{"formula": "KSbSe₂", "sg": "P1̄", "xc": "HSE06 hybrid DFT", "calculated smallest valence-to-conduction band separation at the same k-point [eV]": 2.13}
{"formula": "Bi4As2Se3", "sg": "P-3m1", "xc": "r2SCAN meta-GGA", "net spin moment [μB/atom]": 0.00}
{"formula": "TmSbO₄", "sg": "P1̄", "xc": "r2SCAN meta-GGA", "average volume per atom [Å³ per atom]": 12.1}
{"formula": "SrZr₄(AsO₄)₆", "sg": "R3̄", "xc": "r2SCAN meta-GGA", "maximum over directions of the r2SCAN lattice thermal conductivity (LTC) at 300 K [W/(m·K)]": 0.946}
{"formula": "BaNd2ZnO5", "sg": "I4/mcm", "case": "(213) surface", "xc": "r2SCAN meta-GGA", "γ_surf [J/m²]": 1.17}
{"formula": "W₃Si₄", "sg": "I4/mmm", "xc": "revTPSS", "formation energy per atom [eV per atom]": -0.44}
{"formula": "neodymium disilicate", "sg": "C2/m", "xc": "r2SCAN meta-GGA", "remark": "4f moments left out", "net spin moment [μB/atom]": 0.00}
{"formula": "calcium manganite(120) slab", "sg": "Pnma", "xc": "r2SCAN+U+rVV10", "γ_surf [J/m²]": 1.76}
{"formula": "alpha-germanium nitride", "xc": "G0W0@r2SCAN, before the exciton", "calculated E_g (G0W0, no excitonic correction) [eV]": 4.09}
{"formula": "W₂OsB₂", "sg": "Pnnm", "case": "compare: mixture", "xc": "DFT-LDA", "volume V calculated within the local density approximation (LDA) [Å³ per atom]": 10.88, "formation energy in the local density approximation [eV per atom]": -0.298}
{"formula": "MgV₂O₅", "sg": "Cmcm", "xc": "r2SCAN+U with independent particles and r2SCAN+U's gap, at long wavelengths", "static birefringence Δn (IPA)": 0.236, "static refractive index in the independent-particle approximation": 2.04}
{"formula": "In₂AlN₃", "sg": "P6₃mc", "xc": "r2SCAN meta-GGA", "net spin moment [μB/atom]": 0.00}
{"formula": "Ca₂In₂O₅(001) slab", "sg": "Pnma", "xc": "r2SCAN meta-GGA", "ionization potential (IP) [eV]": 5.60}
{"formula": "Ba₂La₂O₅", "sg": "Pbam", "xc": "r2SCAN meta-GGA", "ρ [g cm⁻³]": 5.76, "energy relative to the most stable decomposition products [meV/atom]": 58, "crystal binding energy relative to isolated atoms [eV per atom]": 6.13}
{"formula": "SnGeSe2", "sg": "Pm", "xc": "HSE06 hybrid DFT", "calculated smallest valence-to-conduction band separation at the same k-point [eV]": 0.05}
{"formula": "chalcopyrite copper aluminum ditelluride", "measured": "thermal conductivity = 0.032 W/(cm K) (chalcopyrite)", "xc": "Boltzmann equation in r2SCAN", "r2SCAN BTE coherent share of κ_lat at 300 K [%]": 1.13, "κ_L,max/κ_L,min (r2SCAN, 300 K)": 1.02, "smallest principal value of the lattice thermal conductivity tensor at 300 K calculated with the r²SCAN functional [W/(m·K)]": 9.68, "average frequency-normalised phonon broadening at 300 K at the r2SCAN level [%]": 1.0, "BTE-calculated mean phonon thermal conductivity κ_ph at 300 K using the r²SCAN functional [W/(m·K)]": 9.83}
{"formula": "Zr3TaN2", "sg": "Cmcm", "xc": "r2SCAN, for the best-conducting or the mean polarisation", "remark": "above a zero of ε1 at 1.64 eV that is too damped to count", "first plasmon energy E_p (best-conducting or mean polarisation) [eV]": 17.86}
{"formula": "Nd₄Pd₃Ga", "sg": "Pmm2", "xc": "r2SCAN meta-GGA", "bulk elastic modulus [GPa]": 73}
{"formula": "V₆AlGe(312) slab", "sg": "P4/mmm", "xc": "r2SCAN meta-GGA", "γ_surf [J/m²]": 2.38}
{"formula": "ordered Sr₀.₅Ca₀.₅Si₂", "sg": "I4̄m2", "case": "spin-orbit: if heavy", "xc": "linear response in r2SCAN", "electron-phonon mass enhancement parameter λ": 0.39}
{"formula": "MnP-type platinum monogermanide(011) slab", "sg": "Pnma", "xc": "r2SCAN+rVV10", "work function [eV]": 4.87}
{"formula": "CaZnS₂", "sg": "Pmn2₁", "xc": "r2SCAN+rVV10, harmonic", "r2SCAN rms vibrational amplitude of Zn per Cartesian direction at 298 K [angstrom]": 0.113}
{"formula": "2H-gallium antimonide(112̄0) slab", "xc": "r2SCAN meta-GGA", "γ_surf [J/m²]": 0.49}
{"formula": "Bi₂OS₂(100) slab", "sg": "C2/m", "xc": "r2SCAN+rVV10", "ionization potential (IP) [eV]": 5.44}
{"formula": "HfZr₅N₅", "sg": "C2/m", "xc": "r2SCAN meta-GGA", "Fermi-surface variation of the superconducting energy gap Δ calculated with r2SCAN [%]": 63, "intrinsic coherence length ξ_0 from r²SCAN [nm]": 84, "r2SCAN London penetration depth λ_L in the clean limit [nm]": 59, "twice the first moment of the Eliashberg function α²F(ω) in r2SCAN [meV²]": 859, "Allen-Dynes logarithmic average frequency ω_ln calculated with the r2SCAN functional [meV]": 27.3}
{"formula": "CsHoTe₂", "sg": "R3̄m", "case": "temperature: 300", "xc": "r2SCAN+rVV10", "lattice thermal conductivity along the c axis at 300 K (BTE, r2SCAN) [W/(m·K)]": 1.93}
{"formula": "1T-titanium diselenide", "xc": "Meep, on r2SCAN", "wire-grid polarisation extinction ratio for 248 nm light [dB]": 25.0, "transmission of the wire grid at 248 nm [%]": 46}
{"formula": "Y₄Ga₂O₉", "sg": "P2₁/c", "xc": "r2SCAN+rVV10", "bulk elastic modulus [GPa]": 137}
{"formula": "TaMo7", "sg": "Immm", "case": "(103) surface", "xc": "r2SCAN meta-GGA", "work function [eV]": 3.91}
{"formula": "Ba2GaSn3", "sg": "Cm", "xc": "r2SCAN meta-GGA", "bulk elastic modulus [GPa]": 38}
{"formula": "BaFeTeO₆", "sg": "C2", "xc": "r2SCAN meta-GGA", "r2SCAN BTE mean free path Λ_50 at 50% thermal conductivity accumulation at 300 K [nm]": 23.2, "r2SCAN BTE 4ph share of heat-carrying phonon scattering at T = 300 K [%]": 5.0}
{"formula": "Tl2CeSe3", "sg": "P21/m", "xc": "r2SCAN+rVV10", "rigidity modulus [GPa]": 15, "modulus of elasticity [GPa]": 39}